Calculated properties

## PtCeSi$_{2}$ (#63)
r²SCAN results
ε′(633 nm): 1.4
imaginary part of the dielectric constant at a wavelength of 633 nm: 17

## Ni3Zn2P (R-3m)
r²SCAN results
ε′(633 nm): -6.5
imaginary part of the dielectric constant at a wavelength of 633 nm: 20

## Ta2RhCu (P4mm)
r²SCAN results
ε′(633 nm): 10
imaginary part of the dielectric constant at a wavelength of 633 nm: 18

## GaNi$_{2}$Mg$_{3}$La$_{2}$ (#8)
r²SCAN results
ε′(633 nm): -1.0
imaginary part of the dielectric constant at a wavelength of 633 nm: 27